First-principles data

V_O + H near the interface of m-HfO2(001) on amorphous SiO2 (distance to interface 1 = 0.2 Å, in m-HfO2) was studied in r²SCAN (remark: one site in one model; a metastable level in HSE06; the passivant doesn't stay bonded at the defect; the defect moves or rebonds away from this site; includes a wider rearrangement of the stack; its depth differs with its charge; the same calculation in HSE06 missed its lab check), where its E_t − E_V (+2/+1, m-HfO2) equals 1.55 eV.